DFT results

When a (100)-oriented ordered Ga0.8Al0.2Bi surface (Imm2) (9.0-Å-thick slab) is calculated with PBEsol, the electron affinity is 3.95 eV. When an isolated sheet of B2O3 (R-3c) (4-layer-thick film) is calculated with LDA, the electron affinity is 2.96 eV. When a (11-20)-oriented MgSSeZn surface (P3m1) (12.1-Å-thick slab) is calculated with LDA, the electron affinity is 3.99 eV. We ran HSE06@PBE on a (10-10)-oriented cinnabar-type HgTe surface (10.9-Å-thick slab) and found that its electron affinity is 4.04 eV. Experiment gives HgTe (F-43m) an electron affinity of 5.5 eV. When the (11-20) surface of SrAuBi (P63/mmc) (9.8 Å film) is calculated with PBE, the electron affinity is 3.50 eV. We ran r2SCAN+D4 on a (010)-oriented AsGaIn2Sb2 surface (Cm) (6.7-Å-thick slab) and found that its electron affinity is 4.38 eV. When a (100)-oriented Cs2F4I2Pd surface (C2/m) (13.3-Å-thick slab) is calculated with PBE, the electron affinity is 5.37 eV. When a thin (001)-oriented layer of SSr (thickness ~9 Å, Ba replacing the outermost Sr atoms) is calculated with HSE06, the electron affinity is 1.26 eV. We ran PBEsol on a (010)-oriented HfO4Si surface (Cmmm) (13.1-Å-thick slab) and found that its electron affinity is 5.71 eV. When the (0001) surface of alpha-quartz GeO2 (P3221) (5.8 Å film) is calculated with PBE0@PBE, the electron affinity is 5.44 eV. We ran PBE on a (100)-oriented ordered Ga0.8Al0.2As surface (I-4) (18.0-Å-thick slab) and found that its electron affinity is 4.00 eV. We ran PBE on a (110)-oriented ordered Sc0.75In0.25N surface (P4/mmm) (11.4-Å-thick slab) and found that its electron affinity is 3.02 eV. We ran r2SCAN on an isolated sheet of PtS3Se3Sn2 (Cm) (2-layer-thick film) (remark: doubtful) and found that its electron affinity is 4.68 eV. When a (10-10)-oriented wurtzite OZn surface (8.5-Å-thick slab) is calculated with PBE, the electron affinity is 4.80 eV. Experiment gives it an electron affinity of 4.6 eV (single crystal, (10-10) face, sputtered and annealed, extrapolated to time zero after annealing, ARUPS). When a (010)-oriented GeSi5 surface (Imm2) (5.8-Å-thick slab passivated with hydrogen) is calculated with LDA, the electron affinity is 3.46 eV. We ran PBEsol on a sheet of Sn3PtS2Se6 (remark: doubtful) and found that its electron affinity is 4.96 eV. We ran HSE06 on an isolated sheet of C3Si5 and found that its electron affinity is 3.13 eV. When a (110)-oriented ordered Sc0.8Al0.2N surface (I4/mmm) (6.6-Å-thick slab) is calculated with r2SCAN, the electron affinity is 2.79 eV. When a thin (110)-oriented layer of ClK (roughly 11 angstroms thick) is calculated with revPBE, the electron affinity is 0.53 eV. We ran LDA on an isolated sheet of Cl2N2TiZr (P2/m) (2-layer-thick film) and found that its electron affinity is 5.94 eV. When a (100)-oriented FNSrZn surface (P4/nmm) (3.7-Å-thick slab) is calculated with r2SCAN, the electron affinity is 1.87 eV. We ran r2SCAN on an isolated sheet of Al4SSeTe2 and found that its electron affinity is 3.73 eV. We ran SCAN on a (10-10)-oriented CdPbS2 surface (R-3m) (6.9-Å-thick slab) and found that its electron affinity is 4.30 eV. When the (11-20) surface of LiBC (P63/mmc) (8.2 Å film) is calculated with PBE0@PBE, the electron affinity is 2.79 eV. We ran PBE0@PBE on an isolated sheet of SSeW (C2/m) (3-layer-thick film) and found that its electron affinity is 3.30 eV. When an isolated sheet of α-OSn (P4/nmm) (5-layer-thick film) is calculated with r2SCAN+D3(BJ), the electron affinity is 4.02 eV. Measurements on OSn (P4/nmm) find an electron affinity of 3.8 eV (printed film about 4 nm thick, UPS). We ran PBEsol on the (11-20) surface of ScAlO3 (R3c) (10.1 Å film) and found that its electron affinity is 2.79 eV. When an isolated sheet of CaCl2 (R-3m) (2-layer-thick film) is calculated with HSE06@PBE, the electron affinity is 1.77 eV. When an isolated sheet of Bi2Sb2SeTe5 (Cm) (1-layer-thick film) is calculated with PBE+D3, the electron affinity is 4.14 eV. We ran HSEsol on the (11-20) surface of ZnHgTe2 (R3m) (11.3 Å film) and found that its electron affinity is 4.09 eV. When an isolated sheet of Al4Ga2SSe5 is calculated with PBE0@PBE, the electron affinity is 3.26 eV. We ran PBE on a (100)-oriented Cd3SSeTe surface (Imm2) (8.9-Å-thick slab) and found that its electron affinity is 4.27 eV.